Q: What does RPBE on rescaled r2SCAN geometries give for interstitial Cl (Clᵢ) diffusion in TiSi₂ (#70) (at rest Cl takes a site of Si and pushes that atom out, with a the shortest axis and c the longest) (remark: not checked against measurements; by separate channels that join only at a higher energy)?
A: The activation energy for migration in the (010) plane neglecting zero-point energy is 1.02 eV and the E_m in the (010) plane (incl. r2SCAN ZPE) is 1.02 eV.